Computed values

When Bi4Sb2Se4S2Te3 [P-1] is calculated with HSE06+D3, the energy of mixing from Bi6Se4S2Te3 and Sb6Se4S2Te3 in the P-1 structure is -3.339 meV/atom.

When Sb substituting for Te (6-fold site) in BaCaMnTe3 [Cmcm] (1 in 18) is calculated with WC (remark: not the ground state; doubtful: it includes the strain energy of another functional's geometry), the substitution energy is 1.5 eV.

When LaRhSi [P213] is calculated with DFT-HSE06, the density of states within about 0.4 eV of the Fermi level is 0.307 states/eV per atom.

When BaAuSn [No. 187] is calculated with DFT-r2SCAN (remark: doubtful: it relaxed to a cell whose proportions differ from the given one's by over 8%), the volume is 32 Å³/atom.

We ran DFT-r2SCAN on the (101) UCuSb2 surface [No. 129] (3.9-Å-thick slab) (remark: doubtful: the cell isn't fully relaxed) and found that its density of states within about 0.2 eV of the Fermi level is 0.467 states/eV per atom, its spin polarisation near the Fermi level is 36.14 % and its largest spin moment on one atom is 2.743 μB.

We ran r2SCAN+D3(BJ)-ATM on the Sr_{i}⁰ defect in Sr4RuGaO8 [No. 65] (28 atoms per supercell, pure elements as reference) (remark: not the ground state) and found that its formation energy is 1.4 eV.

We ran PBEsol+DMFT on Mn substituting for Lu in fergusonite LuNbO4 [C2/c] (1 in 4) and found that its largest lasting moment of a d shell in the paramagnet is 3.923 μB and its largest instantaneous moment of a d shell is 3.999 μB.

When Au substituting for Pt in La6Ir2PtNi [R3] (1 in 4) is calculated with MS-B86bl (remark: doubtful: it includes the strain energy of another functional's geometry), the substitution energy is 0.8 eV.

When the Cu_{Ti} defect in L21 TiCo2Al (Cu doping level: 25%) is calculated with DFT-r2SCAN (remark: doubtful), the change in volume per atom is -1.682 %.

We ran DFT-r2SCAN on the (010) surface of CuInS2 [Pna21] (11.6 Å film) and found that its electron affinity is 4.3 eV. In the lab, CuInS2 (chalcopyrite, I-42d) shows an electron affinity of 4.04 eV.

We ran DFT-r2SCAN on the (100) TaW4 surface [No. 87] (17.8-Å-thick slab) and found that its work function is 4.4 eV.

When Bi substituting for Sc (site 1 of 3) in Y3Sc5S8 [R-3m] (1 in 10) is calculated with DFT-r2SCAN, the substitution energy is 3.9 eV.

When ZrTa2Fe3 [No. 123] is calculated with PBEsol+DMFT, the largest lasting moment of a d shell in the paramagnet is 0.719 μB, the largest instantaneous moment of a d shell is 1.830 μB and the mass enhancement of the quasiparticles is 1.952.

We ran BEEF-vdW on a (11-20)-oriented surface of rubidium calcium chloride (RbCaCl3) [No. 161] (3.8-Å-thick slab) and found that its calculated band gap is 4.0 eV.

When RbKTlFeO4 [No. 82] is calculated with DFT-r2SCAN (remark: not the ground state), the electron effective mass is 0.32 m_e.

When CsAsF4 [C2] is calculated with DFT-PBEsol, the shear modulus (Hill average) is 3.38 GPa, the Young's modulus (Hill average) is 9.36 GPa, the Poisson's ratio (Hill average) is 0.385, the longitudinal speed of sound in a polycrystal is 2.214 km/s and the transverse speed of sound in a polycrystal is 0.958 km/s.